Computed values

formula & symmetry & functional & remark & result \\
\hline
SnAgPd₂ & #225 & r²SCAN & - & volume 16.7 Å³ per atom \\
RbPoF₅ & #107 & r²SCAN & - & net magnetic moment 0.00 μB per atom \\
MgMn5As4 & P-4m2 & r²SCAN & the magnetic order is undecided & net magnetic moment 0.50 μB per atom \\
ScUO4 & C2/c & r²SCAN & - & net magnetic moment 0.17 μB per atom \\